4H-silicon carbide [P6_3mc], Mo(i) center, 4H polytype, charge +2, spin 1, about Cs symmetry, nucleus: Mo with 6 C at 2.13 to 2.30 Å and 6 Si at 2.20 to 2.57 Å, part of the defect and with the most spin
functional: HSE
remark: not checked against measurements; the ground state is unsure
⁹⁵Mo quadrupolar coupling constant C_Q: -3.48 MHz
asymmetry parameter of the electric-field-gradient (EFG) tensor: 0.60

bixbyite In2O3 [Ia-3], Mo on In's site, charge +2, spin 1/2, on the In site with 6 O at a mean 2.19 Å, about C2 symmetry, nucleus: Mo with 6 O at 1.87 to 2.19 Å, part of the defect and with the most spin
functional: r2SCAN on HSE06 geometries
remark: not checked against measurements
⁹⁵Mo quadrupolar coupling constant C_Q: -3.08 MHz